At the DFT-r2SCAN level, the (0001) surface of rhombohedral K14Zn3As6O (R-3, No. 148) shows an adsorption energy of whole CH4 in r2SCAN of -0.20 eV.